crystal  symmetry  system  functional  Bader charge of Cr [e]  magnetic moment of Cr [μB]  relaxation volume [Å³]  shortest Cr-N distance [Å]  shortest Cr-C distance [Å]  shortest Cr-Ti distance [Å]
Ti₂CN  I4₁/amd  interstitial chromium (Crᵢ), ordered alloy  r2SCAN  0.82  0  17.5  1.82  1.83  1.90